First-principles data

| Formula | System | Method | Remark | Result |
|---|---|---|---|---|
| H interstitial in 1:3:2 (In:Ga:Zn) amorphous In-Ga-Zn oxide | - | DD-PBE0 | a learned potential made the glass; the activation energy is too high, to judge by measurements | std. dev. over samples of the long-range hopping barrier from the deepest site, charge +1 0.22 eV |
| stack of α-In2Se3 (fourfold side down), α-In2Se3 (fourfold side up) and α-In2Se3 (fourfold side down) (bottom to top) in AbBcA CbAaC BcCaB stacking | sites lettered from the bottom, anions in capitals | rev-vdW-DF2 | not checked against measurements | interlayer spacing between layers 1 and 2 from the bottom (nearest atomic planes) 2.923 Å; interlayer spacing between layers 2 and 3 from the bottom (nearest atomic planes) 3.031 Å |
| perovskite-type SrTiO3 in which cerium replaces 1 of the titanium atoms in 8 formula units | stress-free, space group R3, pseudocubic axes a ≤ b ≤ c | LDA | not checked against measurements; omits the quantum motion that keeps real SrTiO3 non-polar; includes local shifts around the defects | polar displacement parallel to a averaged over titanium sites 0.092 Å; average Ti polar off-centering along b 0.092 Å; site-averaged Ti polar displacement δc 0.092 Å |
| reduced-density amorphous InGaZnO4 (ρ = 5.24 g cm⁻³) | In atom (with a share of the trapped electrons; neighbours O at 2.11, 2.20 and 2.37 Å; nearest metal Zn at 2.81 Å; 2.67 Å from the defect) at an O vacancy holding one H (charge -1; as H on metal; the missing O was bonded to 1 In, 1 Ga and 1 Zn; nearest metals Zn at 1.6 Å, Ga at 2.1 Å, In at 2.7 Å, In at 3.6 Å and In at 3.7 Å) | LAK ΔSCF on r2SCAN geometries | not checked against measurements; a learned potential made the glass; metals trap two of the electrons, and in HSE06 such forms are almost never as stable as charge +1; includes a lasting rearrangement of the glass; without the cell's charged background, about 0.2 eV higher per unit of positive charge | ΔBE(In 3d) relative to the In mean in the defect-free film -0.14 eV |
| gas-phase reaction Ti(N(CH3)2)4 → Ti(N(CH3)2)3 + N(CH3)2 | - | RPBE//PBE0-D3(BJ) | not checked against measurements | 298 K enthalpy of reaction 277.8 kJ/mol |
| the gas-phase dissociative electron attachment e⁻ + BH2(OEt) → BH2 + OEt⁻ | - | r2SCAN-D4//ωB97X-D3(BJ) | not checked against measurements | 0 K thermochemical limit for the reaction 4.16 eV |
| [In(C3H2O4)(H2O)4]⁺(aq) | octahedral, singlet, ligand bound by 2 carboxyl O; ligand, in any protonation state: malonate | B3LYP-D4/C-PCM with no outer waters | - | indium–carboxyl oxygen bond length 2.121 Å; shortest indium–water bond length 2.217 Å; maximum In–O(water) bond length 2.238 Å |
| O2 on α-cristobalite SiO2(101) with 2.4 trimethylsiloxy and 2.4 OH groups per nm² | coverage 0.61 per nm², reacted: CH3O2 (with CH3 from the surface, on Si) | ωB97M-V//r2SCAN+rVV10 | not checked against measurements; one of several forms of this termination; other products may be lower | adsorption energy with surface reaction, referenced to the gas-phase molecule (exothermic negative) -2.11 eV |
| reaction Ru(cyclo[CH2CHCHCHCHCH])(PhEt)* → Ru(PhEt)* + cyclo[CH2CHCHCHCHCH]* on Ru(0001) | PhEt: ethylbenzene | rev-vdW-DF2 | this method puts whole depositions too far uphill | reaction energy at infinite separation of the adsorbed species -0.79 eV |
| amorphous HfO2 with 6.7 OH per 100 Å² of surface | reaction O-H* + HfCpCl3 → O-HfCl3* + CpH (HfCpCl3 = trichloro(cyclopentadienyl)hafnium) at a full inhibitor layer of bis(dimethylamino)dimethylsilane (bound by SiMe2(NMe2)2 + H* → SiC4H12N* + C2H7N; 1.7 per nm²), less one molecule per cell,, 1.19 nm² cell, gas at 10 Pa | transition-state theory on optB88-vdW//r2SCAN+rVV10 | not checked against measurements; a higher saddle may lie on the way; an unconfirmed saddle; includes a rearrangement of the surface; one patch of a glass that a learned potential made; other bonds change too; with estimated vibrations | log kb (base 10, backward reaction, s⁻¹) at 250 °C 3.7 |
| gas-phase dissociative ionization e⁻ + InF3(thf) → InF2(thf) + F⁺ + 2 e⁻ | thf: tetrahydrofuran | ωB97M-V//ωB97X-D3(BJ) | not checked against measurements | 0 K thermochemical limit for the reaction 22.17 eV |
| H3PO4-promoted Si–N hydrolysis of the silicon nitride model cluster Si(NHSiH3)F2-NHSiH3 in water | 3 further explicit waters, etchant at 1 mol/L, associative path | LC-ωPBE-D3(BJ)/SMD//B3LYP-D4 | this method missed its lab check | relative free energy ΔG of the adduct INT3 at 25 °C with the separated reactants as reference 5.2 kJ/mol; Gibbs energy of the Si–O bond-forming transition state TS4 referenced to infinitely separated reactants at 25 °C 26.9 kJ/mol; free energy ΔG of the fourth reaction intermediate referenced to infinitely separated reactants (adduct, 25 °C) -29.2 kJ/mol; ΔG for forming the fifth intermediate, an adduct, from the separate reactants at 25 °C -40.3 kJ/mol; Gibbs energy of the sixth transition state relative to the separated reactants (Si-O breaks and 3 H transfers, 25 °C) 29.4 kJ/mol; G_rel of intermediate 6 (adduct, 25 °C, zero at isolated reactants) 4.8 kJ/mol |